Simulation summary

Ge1 S4 Sc5 (I4/m) by r2SCAN → London magnetic penetration depth of the defect-free crystal (r2SCAN plus any SOC correction) 49 nm, intrinsic coherence length ξ_0 (r²SCAN, SOC-corrected where applicable) 1360 nm, λ⟨ω²⟩ (r2SCAN, with any SOC correction) 248 meV², ω_log (r2SCAN, with any SOC correction) 22.3 meV
As4 Mn1 Sr4 (P4_2/nmc), (110) slab by r2SCAN → work function Φ 3.2 eV
Ca2 Ga1 Rh3 (R-3m) by r2SCAN → volumetric mass density 7.18 g/cm³, decomposition energy (negative if stable) -27 meV atom⁻¹, cohesive energy 4.53 eV per atom, D(E_F) 0.41 per eV per atom
Fe1 Ge2 Mn3 (Ibam) by r2SCAN, with independent particles → thin-film extinction coefficient (k) at λ = 365 nm 2.32, Re(ñ) of the film at 365 nm 2.22
Ag3 Ga1 (P-6m2) by r2SCAN → net spin moment 0.0 μ_B/atom
Al1 N1 O2 Zn2 (Pca2_1) by HSE06 → calculated band gap 3.1 eV
NiGa2O4 (Imma) by r2SCAN → formation energy -1.9 eV per atom
Cu2 S3 Se1 Si1 Zn1 (Cm), temperature: 300 by HSE06 → component of the lattice thermal conductivity tensor along c at 300 K (DFT-HSE06, BTE) 5.65 W m-1 K-1
PbHo2O2 (Cmcm), temperature: 300 by HSE06 (remark: without scattering by electrons; metallic, and in good metals electrons carry most of the heat; the lattice part leaves out scattering by electrons, so may be too high) → BTE-calculated κ_latt in the direction of easiest heat flow at 300 K (DFT-HSE06) 7.56 W m-1 K-1, direction-averaged LTC in the isotopically pure limit at 300 K (phonon BTE at the HSE06 level) 5.27 W m-1 K-1, lattice thermal conductivity κ_a at 300 K (Boltzmann transport, HSE06 hybrid functional) 1.43 W m-1 K-1, bb component of the lattice thermal conductivity tensor at 300 K (BTE with HSE06 force constants) 6.76 W m-1 K-1, component of the lattice thermal conductivity tensor along c at 300 K (DFT-HSE06, BTE) 7.56 W m-1 K-1
9R-BaMnO3 (R-3m) by r2SCAN with the gap of HSE06, with independent particles → thin-film extinction coefficient (k) at λ = 365 nm 0.02, Re(ñ) of the film at 365 nm 2.90
Cs2 Se3 Si1 (C2/m) by derived from AMSET without the carriers' screening of phonons (r2SCAN's bands fitted to HSE06's, with spin-orbit coupling), and from the phonons' Boltzmann equation (r2SCAN+rVV10) → ZT_max (n-type, T = 900 K, κ_ph scaled from 300 K) 0.274
Ba1 Ge3 O9 Sn1 (P-6c2), gap: HSE06, wavelength: 589, thickness: 500 by r2SCAN with independent particles and HSE06's gap, where absorption reaches 1 per μm (remark: by direct transitions alone, 0.73 eV above the indirect gap) → absorption onset (α = 1 μm⁻¹) 5.69 eV